First-principles data

| Compound | Symmetry | Method | Enthalpy of formation [eV atom⁻¹] |
|---|---|---|---|
| SrAl2Te4 | I422 | r²SCAN+rVV10 | -0.98 |